With DFT (r2SCAN), we obtain for AsGa3Sb2 [I-4m2] a calculated band gap Eg of 0.6 eV.
With HSE03, we obtain for Ge3Si3N8 [C2] (+1.6% uniaxial strain along [001]) a calculated band gap Eg of 4.2 eV.